Computed values

hexagonal BaAgBi (P63/mmc, hexagonal), Ca_Ba, 1 in 8 | GAM | calculated energy gap between occupied and unoccupied states 0.000 eV
Sc4Ir2Si, slab model of the (0001) surface, about 15 Å thick (on the ordered crystal's own axes), with Hf for the outermost Sc | HSE06 | work function 2.82 eV
HfTi3Au4 (Fmm2) | MACE-MPA-0 (machine-learned potential) | transverse acoustic velocity vT in polycrystalline form 1.600 km s⁻¹ | Debye temperature from elastic constants 206.3 K
zircon-type TmVO4 | mTASK | highest spin magnetic moment among all atomic sites 1.910 μ_B
hexagonal Au2Ag7(10-10) (P-62m, hexagonal), 13.7 Å film | r2SCAN+SOC (remark: doubtful: it includes the strain energy of another functional's geometry) | E_surf 0.94 J/m²
bixbyite Gd2O3, vanadium substituting for Gd (site 2 of 2), 1 in 16 | r2SCAN0 (remark: doubtful) | calculated largest spacing between adjacent energy levels near the Fermi level 4.892 eV; vs expt.: undoped Gd2O3 (bixbyite, Ia-3): band gap = 5.3 eV
Ge6SiC (P1), neutral C vacancy, 32-atom cell | GFN1-xTB (tight binding) | DOS near EF (about ±0.4 eV) 0.227 states/eV per atom
tetragonal Mg2YPt9 (P4/mmm, tetragonal), Ag_Mg, 1 in 4 | AM05 (remark: doubtful: it includes the strain energy of another functional's geometry) | substitutional energy 2.55 eV